## CsKLi2Sn2S4 in Cm
GGA-PBEsol results
remark: doubtful: the cell and its end members may not have kept one structure
alloy formation enthalpy from the C2/m parent compounds KLiSnS2 and CsLiSnS2: 9.273 meV per atom